First-principles data

Q: What does r²SCAN give for As<sub>2</sub>GeHg<sub>2</sub>P<sub>2</sub>Sn (C2, No. 5) ((1,1) superlattice)?
A: The theoretical density is 6.575 g/cm³, the nearest-neighbor distance averaged over all atoms is 2.456 Å, the unit cell dimension a is 8.368 Å, the b-axis lattice constant is 11.54 Å, the unit cell dimension c is 5.908 Å and the conventional unit cell angle β is 134.6 °.

Task: estimate the r²SCAN result for Ge<sub>4</sub>Ta<sub>2</sub>TiV<sub>4</sub>Zr (Pmm2, No. 25) ((2,2) superlattice).
Answer: theoretical density 8.883 g/cm³, nearest-neighbor distance averaged over all atoms 2.584 Å, unit cell dimension a 3.661 Å, b-axis lattice constant 14.23 Å, unit cell dimension c 7.142 Å and mean nearest-neighbour (NN) distance of titanium for a coordination number of 5 2.631 Å

Task: estimate the r²SCAN result for GaGeSc<sub>2</sub>Ti<sub>2</sub> (P4mm, No. 99) ((1,1) superlattice).
Answer: theoretical density 4.801 g/cm³, nearest-neighbor distance averaged over all atoms 2.782 Å, unit cell dimension a 3.917 Å, unit cell dimension c 7.393 Å, mean nearest-neighbour (NN) distance of germanium for a coordination number of 9 2.807 Å and mean nearest-neighbour (NN) distance of gallium for a coordination number of 9 2.811 Å

Task: estimate the r²SCAN result for HfInN<sub>2</sub> (P4/mmm, No. 123) ((1,1) superlattice).
Answer: theoretical density 10.74 g/cm³, nearest-neighbor distance averaged over all atoms 2.302 Å, unit cell dimension a 3.255 Å, unit cell dimension c 4.687 Å, mean nearest-neighbour (NN) distance of hafnium for a coordination number of 6 2.316 Å and mean nearest-neighbour (NN) distance of indium for a coordination number of 6 2.316 Å

Q: What does r²SCAN give for CdMgNSc (P2/m, No. 10) ((3,3) superlattice)?
A: The theoretical density is 4.512 g/cm³, the nearest-neighbor distance averaged over all atoms is 2.424 Å, the unit cell dimension a is 5.734 Å, the b-axis lattice constant is 9.991 Å, the unit cell dimension c is 7.798 Å and the conventional unit cell angle β is 104.7 °.

Q: What does GGA-PBEsol give for Co<sub>2</sub>Mn<sub>4</sub>SiSn (P-4m2, No. 115) ((2,2) superlattice) (remark: doubtful)?
A: The theoretical density is 8.464 g/cm³, the nearest-neighbor distance averaged over all atoms is 2.464 Å, the unit cell dimension a is 3.896 Å, the unit cell dimension c is 12.52 Å, the mean nearest-neighbour (NN) distance of tin for a coordination number of 8 is 2.616 Å and the mean nearest-neighbour (NN) distance of silicon for a coordination number of 8 is 2.390 Å.

Q: What does HSE give for La2SeSF2 (P21/m) (2 + 2 superlattice)?
A: The theoretical density is 5.988 g/cm³, the nearest-neighbor distance averaged over all atoms is 2.705 Å, the unit cell dimension a is 7.082 Å, the b-axis lattice constant is 4.083 Å, the unit cell dimension c is 8.185 Å and the conventional unit cell angle β is 90.00 °.